{"formula": "delta-molybdenum mononitride", "sg": "P6₃mc", "case": "under uniaxial strain of -2% in the [0001] direction", "xc": "MACE-MPA-0 (machine-learned potential)", "strain energy per atom [meV per atom]": 7.290, "uniaxial stress (+ tensile, − compressive) [GPa]": -11.43}